Relaxed structures from a DFT study of the aqueous cleavage of the Si-O bond of Si(CH3)(OH)2-OSiH3 (a cluster model of a low-k organosilicate) by acid hydrolysis with H3O⁺; 2 further explicit waters

They can include metastable forms and fragments. Learned potentials proposed many of the starting structures.

The reactants' complex (1 C, 15 H, 6 O and 2 Si atoms, charge +1, singlet), relaxed in B3LYP-D4 in a continuum of water:
24
pbc="F F F"
C 1.422 -1.682 -2.564
Si 0.611 -0.697 -1.243
O 0.828 0.933 -1.46
O -1.03 -0.897 -1.174
O 1.134 -1.142 0.23
Si 1.423 -0.834 1.822
O -2.403 -0.591 1.152
O -0.443 2.795 0.074
O -1.68 1.674 1.937
H 1.277 -2.76 -2.386
H 1 -1.432 -3.55
H 2.504 -1.478 -2.589
H 1.703 1.263 -1.719
H -1.571 -0.682 -1.949
H 2.752 -1.386 2.17
H 1.403 0.628 2.068
H 0.378 -1.49 2.642
H -1.923 -0.77 0.305
H -2.143 -1.302 1.759
H -1.151 2.137 1.149
H -1.058 3.278 -0.501
H 0.012 2.137 -0.511
H -1.08 1.596 2.7
H -1.963 0.701 1.638

The products' complex (1 C, 15 H, 6 O and 2 Si atoms, charge +1, singlet), relaxed in B3LYP-D4 in a continuum of water:
24
pbc="F F F"
C 2.992 1.254 1.254
Si 1.464 0.72 0.389
O 0.171 0.523 1.404
O 1.621 -0.74 -0.386
O -1.98 -0.877 0.47
Si -3.235 -1.496 1.375
O -0.707 0.786 -2.81
O 0.957 1.755 -0.793
O -0.63 -1.45 -1.64
H 3.24 0.557 2.071
H 2.859 2.26 1.683
H 3.84 1.285 0.552
H 0.337 0.229 2.315
H 2.426 -0.917 -0.898
H -2.716 -2.351 2.47
H -4.046 -2.296 0.433
H -4.042 -0.395 1.953
H -0.093 1.252 -2.193
H -0.279 0.814 -3.68
H -1.27 -0.332 0.896
H 0.808 2.689 -0.573
H 0.276 -1.358 -1.218
H -1.276 -1.329 -0.859
H -0.718 -0.584 -2.216

An intermediate (1 C, 15 H, 6 O and 2 Si atoms, charge +1, singlet), relaxed in B3LYP-D4 in a continuum of water:
24
pbc="F F F"
C 0.494 0.603 1.326
Si 0.426 0.198 -0.481
O 1.618 -0.685 -1.22
O -0.875 0.683 -1.384
O -0.381 -1.508 -0.143
Si 0.302 -3.038 -0.425
O 1.318 1.819 -0.971
O -2.62 -1.363 1.056
O 0.38 4.03 -0.018
H 0.806 1.636 1.53
H -0.492 0.438 1.787
H 1.205 -0.078 1.822
H 2.434 -0.242 -1.492
H -1.59 0.04 -1.501
H -0.697 -3.979 0.129
H 0.466 -3.258 -1.873
H 1.579 -3.158 0.304
H 0.951 2.688 -0.58
H -1.287 -1.482 0.35
H 1.438 1.974 -1.925
H -3.296 -1.933 0.655
H -2.566 -1.649 1.983
H -0.515 3.907 0.34
H 0.904 4.359 0.731
